Computed values

Holes in monoclinic InSiS3 (space group C2/m) was studied in HSE06 + SOC, where its 600 K Seebeck coefficient when doped to 1e+18 carriers per cubic centimeter equals 730 μV K⁻¹, its 600 K Seebeck coefficient when doped to 1e+19 carriers per cubic centimeter equals 531 μV K⁻¹, its 600 K Seebeck coefficient when doped to 1e+20 carriers per cubic centimeter equals 334 μV K⁻¹ and its 600 K Seebeck coefficient when doped to 1e+21 carriers per cubic centimeter equals 140 μV K⁻¹.
Within HSE06 + SOC, holes in triclinic LiHC2O2 (space group P-1) is found to have a 600 K Seebeck coefficient when doped to 1e+18 carriers per cubic centimeter of 765 μV K⁻¹, a 600 K Seebeck coefficient when doped to 1e+19 carriers per cubic centimeter of 567 μV K⁻¹, a 600 K Seebeck coefficient when doped to 1e+20 carriers per cubic centimeter of 368 μV K⁻¹ and a 600 K Seebeck coefficient when doped to 1e+21 carriers per cubic centimeter of 163 μV K⁻¹.
Electrons in Y3WB7 (space group Cmcm) was studied in r2SCAN + SOC (remark: The undoped crystal's own electrons and holes change the coefficient by 10 μV/K or more up to 10²¹ per cm³ at 300 K, up to 10²¹ at 600 K and up to 10²¹ at 900 K, and the second set's often at heavier doping and lower temperature too. Those values hang on the overlap, and on giving electrons and holes the same relaxation time. r2SCAN can close a real gap. HSE06 gives these bands no gap), where its 600 K Seebeck coefficient when doped to 1e+19 carriers per cubic centimeter equals -8 μV K⁻¹.
Within HSE06 + SOC, holes in rhombohedral Sr3MgPdO6 (space group R-3c) is found to have a 600 K Seebeck coefficient when doped to 1e+18 carriers per cubic centimeter of 774 μV K⁻¹, a 600 K Seebeck coefficient when doped to 1e+19 carriers per cubic centimeter of 576 μV K⁻¹, a 600 K Seebeck coefficient when doped to 1e+20 carriers per cubic centimeter of 377 μV K⁻¹ and a 600 K Seebeck coefficient when doped to 1e+21 carriers per cubic centimeter of 180 μV K⁻¹.
Within HSE06 + SOC, electrons as charge carriers in 51R-silicon carbide is found to have a 600 K Seebeck coefficient when doped to 1e+18 carriers per cubic centimeter of -612 μV K⁻¹, a 600 K Seebeck coefficient when doped to 1e+19 carriers per cubic centimeter of -415 μV K⁻¹, a 600 K Seebeck coefficient when doped to 1e+20 carriers per cubic centimeter of -223 μV K⁻¹ and a 600 K Seebeck coefficient when doped to 1e+21 carriers per cubic centimeter of -71 μV K⁻¹.
Electrons as charge carriers in α-Na2MgPb was studied in HSE06 + SOC, where its 600 K Seebeck coefficient when doped to 1e+19 carriers per cubic centimeter equals -9 μV K⁻¹.
Within r2SCAN + SOC, holes in trigonal SbTe (space group P-3m1) (remark: The undoped crystal's own electrons and holes change the coefficient by 10 μV/K or more up to 10¹⁹ per cm³ at 300 K, up to 10²⁰ at 600 K and up to 10²⁰ at 900 K, and the second set's often at heavier doping and lower temperature too. Those values hang on the overlap, and on giving electrons and holes the same relaxation time. r2SCAN can close a real gap. HSE06 gives these bands no gap) is found to have a 600 K Seebeck coefficient when doped to 1e+21 carriers per cubic centimeter of 31 μV K⁻¹.
Within HSE06 + SOC, holes in thallium indium disulfide-III is found to have a 600 K Seebeck coefficient when doped to 1e+21 carriers per cubic centimeter of 49 μV K⁻¹.
Within HSE06 + SOC, holes in Bi3AsTe6 (space group R3m) is found to have a 600 K Seebeck coefficient when doped to 1e+18 carriers per cubic centimeter of 13 μV K⁻¹, a 600 K Seebeck coefficient when doped to 1e+19 carriers per cubic centimeter of 89 μV K⁻¹ and a 600 K Seebeck coefficient when doped to 1e+21 carriers per cubic centimeter of 56 μV K⁻¹.
Electrons as charge carriers in orthorhombic NbNiB2 (space group Pnma) was studied in r2SCAN + SOC (remark: The undoped crystal's own electrons and holes change the coefficient by 10 μV/K or more up to 10²¹ per cm³ at 300 K, up to 10²¹ at 600 K and up to 10²¹ at 900 K, and the second set's often at heavier doping and lower temperature too. Those values hang on the overlap, and on giving electrons and holes the same relaxation time. r2SCAN can close a real gap), where its 600 K Seebeck coefficient when doped to 1e+18 carriers per cubic centimeter equals -3 μV K⁻¹, its 600 K Seebeck coefficient when doped to 1e+19 carriers per cubic centimeter equals -3 μV K⁻¹, its 600 K Seebeck coefficient when doped to 1e+20 carriers per cubic centimeter equals -4 μV K⁻¹ and its 600 K Seebeck coefficient when doped to 1e+21 carriers per cubic centimeter equals -8 μV K⁻¹.
Holes in Ru4Al3B2 (space group P4/mmm) was studied in HSE06 + SOC, where its 600 K Seebeck coefficient when doped to 1e+18 carriers per cubic centimeter equals 1 μV K⁻¹, its 600 K Seebeck coefficient when doped to 1e+19 carriers per cubic centimeter equals 1 μV K⁻¹, its 600 K Seebeck coefficient when doped to 1e+20 carriers per cubic centimeter equals 1 μV K⁻¹ and its 600 K Seebeck coefficient when doped to 1e+21 carriers per cubic centimeter equals 2 μV K⁻¹.
Within HSE06 + SOC, electrons in ScOCl (space group Pmmn) is found to have a 600 K Seebeck coefficient when doped to 1e+18 carriers per cubic centimeter of -783 μV K⁻¹, a 600 K Seebeck coefficient when doped to 1e+19 carriers per cubic centimeter of -584 μV K⁻¹, a 600 K Seebeck coefficient when doped to 1e+20 carriers per cubic centimeter of -387 μV K⁻¹ and a 600 K Seebeck coefficient when doped to 1e+21 carriers per cubic centimeter of -196 μV K⁻¹.